* Fe₂NiZnC [P4/mmm]: DFT (r2SCAN) magnetic moment per atom 0.97 μB/atom
* Nb₄Cu₃ [P6/mmm]: PET-MAD-S 1.6 (machine-learned potential) lowest ω_opt(Γ) (< 0 if imaginary) 108.7 cm-1
* Ce₂MoO₆ [I4̄2m]: DFT (r2SCAN) magnetic moment per atom 0.22 μB/atom
* Nb4CN3 [Cmmm]: DFT (r2SCAN) crystal density 8.096 g/cm3, mean nearest-neighbour (NN) spacing 2.181 Å, lattice parameter a 6.280 Å, lattice parameter b 8.870 Å, unit-cell parameter c 3.135 Å, mean distance d_avg of the 6 nearest atoms from the Nb site 2.219 Å
* Bi2Te3-type In2Te3 [R-3m], +4.5% shear strain between [1-100] and [11-20]: rVV10 DOS near EF (about ±0.2 eV) 0.328 states/eV per atom, strain energy per atom 4.078 meV per atom, shear stress 0.890 GPa
* TaSbRh₆ [P4/mmm], -3.6% uniaxial strain along [110], other dimensions held: r²SCAN+D3(BJ)-ATM+SOC theoretical electronic band gap 0.00 eV
* TiCuNiGa [F4̄3m]: LDA (VWN) DOS near EF (about ±0.2 eV) 0.472 states/eV per atom, average vF 3.218 10⁵ m/s
* UNi₂Si₂ [P4/nmm]: PBEsol+SOC magnetic moment per atom 0.23 μB/atom
* MgMoF6 [P-31c]: DFT (PBEsol) lowest ω_opt(Γ) (< 0 if imaginary) 87.58 cm-1
* Nb5CuAl4 [P4/mmm], -0.8% biaxial strain in the (110) plane: DFT (r2SCAN) lattice strain Δd/d0 of the (110) planes 1.260 %
* MgTiCdGa [Pmmm], -1% biaxial strain in the (010) plane: DFT (PBEsol) DOS near EF (about ±0.2 eV) 0.480 states/eV per atom, average vF 4.222 10⁵ m/s, strain energy per atom 2.126 meV per atom, ⟨σ∥⟩ (tension positive) -1.739 GPa
* AuCuBr₆ [R3̄], -3% biaxial strain in the (0001) plane: DFT (r2SCAN) strain energy per atom 4.296 meV per atom, ⟨σ∥⟩ (tension positive) -0.861 GPa
* TiMnRh₂ [P4/mmm]: PET-OMat-S (machine-learned potential) (remark: not the ground state) lowest ω_opt(Γ) (< 0 if imaginary) 133.1 cm-1
* CuGa₄MnSe₈ [R3m], +4.5% biaxial strain in the (0001) plane: DFT (r2SCAN) DOS near EF (about ±0.4 eV) 0.193 states/eV per atom, spin polarization around the Fermi energy 69.77 %, largest local spin magnetic moment μ_spin 4.144 Bohr magnetons, strain energy per atom 36.14 meV per atom, ⟨σ∥⟩ (tension positive) 5.556 GPa
* TaPt₂Ni [I4/mmm]: DFT (r2SCAN) DOS near EF (about ±0.2 eV) 0.402 states/eV per atom, average vF 5.047 10⁵ m/s, VRH shear modulus G 121.3 GPa, Hill-averaged Young's modulus 317.4 GPa, total energy with respect to the Pmmn structure 12.09 meV per atom, isotropic Poisson ratio (VRH) 0.308
* Ba2InAsP [P21/m], at 0.5 GPa: SevenNet-l3i5 (machine-learned potential) atomic volume 33.9 Å³ per atom
* Mg₄Pt₂PdAg [R3̄m]: SOGGA11 formation enthalpy -0.67 eV/atom
* C₆Cl₄S₆Fe₂ [C2/m], at 2 GPa: hybrid DFT (HSE06) theoretical electronic band gap 2.82 eV
* Cd₂SnSSe₂ [P3̄m1]: SCAN (remark: doubtful: it includes the strain energy of another functional's geometry) formation enthalpy -0.53 eV/atom
* UGeSe [I4/mmm], +1% uniaxial strain along [001]: DFT (PBEsol) DOS near EF (about ±0.2 eV) 1.739 states/eV per atom, spin polarization around the Fermi energy 74.15 %, largest local spin magnetic moment μ_spin 1.669 Bohr magnetons, strain energy per atom 0.616 meV per atom, applied uniaxial stress (σ > 0 for tension) 1.045 GPa; vs experiment: unstrained UGeSe (UGeTe type, I4/mmm): ordered moment = 0.3 μB (for U)
* Y₂FeO₄ [I4/mmm], at 6 GPa: DFT (r2SCAN) DOS near EF (about ±0.2 eV) 0.267 states/eV per atom, spin polarization around the Fermi energy -37.12 %, largest local spin magnetic moment μ_spin 2.705 Bohr magnetons
* SrAuAl₂Ge [I4mm]: DFT (PBEsol) DOS near EF (about ±0.2 eV) 0.251 states/eV per atom
* PtCo3B2 [Fmm2]: DFT (PBEsol) DOS near EF (about ±0.2 eV) 1.121 states/eV per atom, spin polarization around the Fermi energy -54.11 %, largest local spin magnetic moment μ_spin 0.926 Bohr magnetons
* Sc₂SiSe [Cmcm]: SOGGA11 DOS near EF (about ±0.2 eV) 0.547 states/eV per atom